Crystal  Case  Theory  Remark  Closest Ti(ads)–Si(surf) contact [angstrom]  Longest intra-adsorbate Ti-C bond length [angstrom]  Maximum C–C bond distance in the adsorbate [angstrom]  Longest intra-adsorbate Ti-Cl bond length [angstrom]
TiCpCl2 adsorbed on Si-terminated C54-TiSi2(111) precovered with 18.4 Si per nm²  slab area 1.36 × 10⁻¹⁴ cm² per cell  rev-vdW-DF2  the surface itself rearranges; the layer rearranges into a lower form than its reference; an adsorbed state may be short-lived; the layer is metastable  2.61  2.40  1.43  2.32